Calculated properties

NbSi₂ (niobium disilicide) (P6₂22), Zn replacing Nb (ZnNb), Δμi ≤ 0 and vacancy E_f ≥ 0 as the only bounds on the rich limits, no limits from other compounds / optB86b-vdW on r2SCAN geometries (remark: not checked against measurements) / solution energy of Zn under Nb-rich conditions, relative to bulk Zn 3.64 eV / solution energy of Zn under Si-rich conditions, relative to bulk Zn 2.04 eV
a-GeSe₂, one CH4 molecule, lowest-energy interstitial site of one cell, centre 3.27 Å from the nearest pristine host atom, shortest contact with the host H···Se 2.88 Å / rev-vdW-DF2 on r2SCAN+rVV10 geometries (remark: not checked against measurements; a learned potential made the glass) / insertion energy (from the gas phase, negative when bound) -0.21 eV
Ru₂Al₃ (I4/mmm), phosphorus trapped by the aluminum vacancy, energetically preferred Al site, P adjacent to 5 Ru and 5 Al, includes forming the vacancy, P2 gas as the phosphorus source, removed atom going to pure aluminum / PBEsol on rescaled r2SCAN geometries (remark: not checked against measurements) / E_sol (no ZPE) -1.58 eV / zero-point-corrected dissolution energy (zero-point term from r²SCAN) -1.55 eV
MoP (P-6m2), Rh on P's site / optB86b-vdW on r2SCAN geometries (remark: not checked against measurements) / heat of solution of rhodium (references: bulk Rh and bulk P) 3.48 eV
NiSi (nickel monosilicide) (Pnma), Os replacing Ni (OsNi), Δμi ≤ 0 and vacancy E_f ≥ 0 as the only bounds on the rich limits, no limits from other compounds / RPBE on r2SCAN geometries (remark: not checked against measurements) / solution energy of Os under Ni-rich conditions, relative to bulk Os 0.34 eV / solution energy of Os under Si-rich conditions, relative to bulk Os -0.59 eV
IrO₂ (iridium(IV) oxide) (P4₂/mnm), Zr replacing Ir (ZrIr) / PBEsol on r2SCAN geometries (remark: not checked against measurements) / heat of solution of zirconium (references: bulk Zr and bulk Ir) -6.63 eV
TaC (tantalum(IV) carbide) (Fm3̄m), Cr replacing Ta (CrTa) / PBEsol on r2SCAN geometries (remark: not checked against measurements) / heat of solution of chromium (references: bulk Cr and bulk Ta) 1.88 eV
ScAl (Pm3̄m), boron trapped by the scandium vacancy, B coordinated by 4 Al and 3 Sc, vacancy formation energy included, B from B₂H₆ releasing H₂, removed Sc referenced to elemental Sc / r2SCAN+rVV10 on rescaled r2SCAN geometries (remark: not checked against measurements; a site further from the vacancy may bind it more) / E_sol (no ZPE) 2.75 eV / zero-point-corrected dissolution energy (zero-point term from r²SCAN) 2.37 eV